Simulation summary

When the gas-phase ion-pair formation e⁻ + NbF4(NEtMe) → NbF4⁻ + NEtMe⁺ (rearranged) + e⁻ is calculated with ωB97M-V//ωB97X-D3(BJ) (remark: not checked against measurements; far from the other functionals), the thermochemical threshold energy at 0 K is 6.51 eV. When Sc on Ga's site next to Sn on Ga's site in wurtzite GaN [P63mc] (charge +1) is calculated with DFT (r2SCAN), the Bader charge of Ga (mean over 2 atoms 3.6 Å from the defect's centre) is 1.62 e, the Bader charge of Ga (one atom 4.0 Å from the defect's centre) is 1.61 e, the Bader charge of Ga (mean over 2 atoms 4.2 Å from the defect's centre) is 1.62 e, the Bader charge of N (one atom 4.5 Å from the defect's centre) is -1.62 e and the Bader charge of Ga (mean over 2 atoms 4.6 Å from the defect's centre) is 1.61 e.